crystal & space group & case & theory & result \\
\hline
Hf$_4$ZrS$_6$Se$_4$ & #156 & at 1 GPa & HSE06+D3 & calculated band gap 1.19 eV \\
Zr-Nb-Cu-Sn compound ZrNbCu$_2$Sn$_4$ & #8 & - & DFT-r2SCAN & density of states within about 0.4 eV of the Fermi level 0.309 states/eV per atom \\